Simulation summary

Calculations on the (31-42) surface of Sc<sub>7</sub>CoCl<sub>12</sub> (space group R-3) (Sc-terminated, with CoSc<sub>5</sub>Cl<sub>12</sub> beneath) with r2SCAN meta-GGA yield a γ<sub>surf</sub> of 0.5 J/m2.